r²SCAN gives the 193Ir Mössbauer spectrum of LiSr3IrO6 in C2/c an Ir quadrupole splitting of 3.66 mm/s, an EFG Vzz (Ir) of 23.5 ×10²¹ V/m² and an asymmetry parameter η of the Ir EFG tensor of 0.25.